appearance of H⁺ from gaseous SiHI under electron impact (co-products: SiI + 2 e⁻)
functional: ωB97M-V//ωB97X-D3(BJ)
remark: not checked against measurements
thermochemical threshold energy at 0 K: 16.54 eV

dissociative ionization of gaseous VS by electron impact to form V⁺ + S + 2 e⁻
functional: ωB97M-V//ωB97X-D3(BJ)
remark: not checked against measurements; unsure, as CCSD(T) disagrees
thermochemical threshold energy at 0 K: 10.73 eV

electron-induced breakup of a free Al(NH2) molecule into atomic aluminum, the NH2⁺ cation and 2 outgoing electrons
functional: PBE0-D3(BJ)//ωB97X-D3(BJ)
remark: not checked against measurements
thermochemical threshold energy at 0 K: 15.30 eV

the gas-phase dissociative ionization e⁻ + AlMe2(OSiMe3) → AlMe2⁺ + OSiMe3 + 2 e⁻
functional: r²SCAN-D4//ωB97X-D3(BJ)
remark: not checked against measurements
thermochemical threshold energy at 0 K: 11.86 eV

appearance of Cl⁺ from gaseous TaCl3 under electron impact (co-products: TaCl2 + 2 e⁻)
functional: r²SCAN-D4//ωB97X-D3(BJ)
remark: not checked against measurements; a ground state's spin is unsure
thermochemical threshold energy at 0 K: 17.94 eV

gas-phase DEA channel AlCl3(NH3) + e⁻ → AlCl2(NH3)⁻ (as loosely bound fragments) + Cl
functional: CCSD(T)//ωB97X-D3(BJ)
remark: not checked against measurements
thermochemical threshold energy at 0 K: 3.96 eV

gas-phase dissociative ionization e⁻ + EtOH → C2H5⁺ + OH + 2 e⁻, parent molecule: ethanol
functional: CCSD(T)//ωB97X-D3(BJ)
thermochemical threshold energy at 0 K: 12.05 eV

electron-attachment-induced cleavage of vapor-phase GeBr2 into neutral GeBr and the atomic bromine anion
functional: r²SCAN-D4//ωB97X-D3(BJ)
remark: not checked against measurements
thermochemical threshold energy at 0 K: 0.19 eV

the gas-phase ion-pair formation e⁻ + ZnMe(CH2Ph) → ZnMe⁻ + CH2Ph⁺ + e⁻
functional: r²SCAN-D4//ωB97X-D3(BJ)
remark: not checked against measurements
thermochemical threshold energy at 0 K: 9.01 eV

appearance of Br⁺ from gaseous SnClBr under electron impact (co-products: SnCl + 2 e⁻)
functional: ωB97M-V//ωB97X-D3(BJ)
remark: not checked against measurements
thermochemical threshold energy at 0 K: 14.98 eV

electron-attachment-induced cleavage of vapor-phase SeCl2 into neutral SeCl and the atomic chlorine anion
functional: CCSD(T)//ωB97X-D3(BJ)
remark: not checked against measurements
thermochemical threshold energy at 0 K: -1.09 eV

gas-phase ion-pair formation e⁻ + ZnCl(NEt2) → Zn(NEt2)⁺ + Cl⁻ + e⁻
functional: B2GP-PLYP-D3(BJ)//ωB97X-D3(BJ)
remark: not checked against measurements
thermochemical threshold energy at 0 K: 8.19 eV

GaCl(PH3)⁺ formation from gas-phase GaCl2(PH3) (e⁻ + GaCl2(PH3) → GaCl(PH3)⁺ + Cl + 2e⁻)
functional: r²SCAN-D4//ωB97X-D3(BJ)
remark: not checked against measurements
thermochemical threshold energy at 0 K: 10.70 eV

the gas-phase dissociative electron attachment e⁻ + Bi(vinyl) → Bi + C2H3⁻
functional: PBE0-D3(BJ)//ωB97X-D3(BJ)
remark: not checked against measurements
thermochemical threshold energy at 0 K: 1.65 eV

the gas-phase ion-pair formation e⁻ + GaMe3(NHMe2) → GaMe2(NHMe2)⁺ + CH3⁻ + e⁻
functional: r²SCAN-D4//ωB97X-D3(BJ)
remark: not checked against measurements
thermochemical threshold energy at 0 K: 8.04 eV

electron-attachment-induced cleavage of vapor-phase COF2 into neutral FCO and the atomic fluorine anion
functional: B2GP-PLYP-D3(BJ)//ωB97X-D3(BJ)
remark: not checked against measurements
thermochemical threshold energy at 0 K: 1.75 eV

appearance of I⁺ from gaseous BClI2 under electron impact (co-products: BClI + 2 e⁻)
functional: B2GP-PLYP-D3(BJ)//ωB97X-D3(BJ)
remark: not checked against measurements
thermochemical threshold energy at 0 K: 13.62 eV

the gas-phase dissociative ionization e⁻ + TaO(OH) → Ta(OH)⁺ + O + 2 e⁻
functional: CCSD(T)//ωB97X-D3(BJ)
remark: not checked against measurements; a large triples correction; a ground state's spin is unsure
thermochemical threshold energy at 0 K: 15.13 eV

gas-phase dissociative ionization e⁻ + ZrF(NMe2) → Zr(NMe2) + F⁺ + 2 e⁻
functional: PBE0-D3(BJ)//ωB97X-D3(BJ)
remark: not checked against measurements; a ground state's spin is unsure
thermochemical threshold energy at 0 K: 24.19 eV

gas-phase ion-pair formation e⁻ + Zr(vinyl)4 → Zr(vinyl)3⁺ (rearranged) + C2H3⁻ + e⁻
functional: PBE0-D3(BJ)//ωB97X-D3(BJ)
remark: not checked against measurements
thermochemical threshold energy at 0 K: 8.00 eV

the gas-phase dissociative electron attachment e⁻ + AlH(SiMe3) → Al(SiMe3)⁻ + H
functional: CCSD(T)//ωB97X-D3(BJ)
remark: not checked against measurements
thermochemical threshold energy at 0 K: 1.66 eV

appearance of Cl⁺ from gaseous MoCl(CO)4 under electron impact (co-products: Mo(CO)4 + 2 e⁻)
functional: r²SCAN-D4//ωB97X-D3(BJ)
remark: not checked against measurements
thermochemical threshold energy at 0 K: 16.12 eV

the gas-phase ion-pair formation e⁻ + SiH3(NC4H8) → SiH3⁻ + NC4H8⁺ (rearranged) + e⁻, ligand: pyrrolidino
functional: PBE0-D3(BJ)//ωB97X-D3(BJ)
remark: not checked against measurements
thermochemical threshold energy at 0 K: 7.54 eV

gas-phase electron-impact dissociative ionization CS + e⁻ → S⁺ + C + 2e⁻
functional: ωB97M-V//ωB97X-D3(BJ)
remark: not checked against measurements
thermochemical threshold energy at 0 K: 17.73 eV